AlOs (space group Pm-3m), Mo dissolved, element-rich limits at μ_i = μ_i(pure element) or where a vacancy formation energy reaches zero, other compounds neglected by optB86b-vdW on r2SCAN geometries (remark: the same calculation in r2SCAN missed its lab check; this route is in doubt) -> equilibrium E_a for Os-vacancy-assisted diffusion from the ground-state site, Os-rich 5.01 eV, activation energy for Os-vacancy-mediated diffusion at equilibrium under Al-rich conditions, referenced to the most stable site 3.22 eV